Crystal, Case, Functional, Remark, Result
"initially bare NiSi(010), in the setting Pnma, whose b is the shortest axis, after adsorbing 3.5 I per nm²", "reaction I(g) → I(surface), 1.13 nm² cell", RPBE//r2SCAN+rVV10, "not checked against measurements; a rebuilt layer, which a real surface needn't reach; the starting surface has a lower form", mean ΔE_rxn from zero up to this coverage -1.98 eV
"Al(111) slab, initially bare, with Cl surface coverage of 4.8 atoms per square nanometre", "reaction HCl(g) → Cl(surface) + 1/2 H2(g), 0.83 nm² cell", rev-vdW-DF2//r2SCAN+rVV10, "r2SCAN+rVV10 missed its lab check; a rebuilt layer, which a real surface needn't reach", mean ΔE_rxn from zero up to this coverage -1.31 eV
"4H-SiC(0001), with one H on each top Si atom, after adsorbing 2.0 O per nm²", "reaction 1/2 O2(g) → O(surface), 0.98 nm² cell", rev-vdW-DF2//r2SCAN+rVV10, "r2SCAN+rVV10 missed its lab check on metals; a rebuilt layer, which a real surface needn't reach; on the hexagonally stacked one of this polytype's two terraces", "mean ΔE_rxn from zero up to this coverage -3.40 eV; incremental reaction energy, averaged from 1.0 per nm² up to this coverage -3.49 eV"
"m-HfO2(-111) with 2.3 terminal and 2.3 bridging OH nm⁻², after Br substitution of 3.1 OH nm⁻²", "reaction OH(surface) + 1/2 Br2(g) → Br(surface) + 1/2 O2(g) + 1/2 H2(g), 1.31 nm² cell", RPBE//r2SCAN+rVV10, not checked against measurements, mean ΔE_rxn from zero up to this coverage 1.61 eV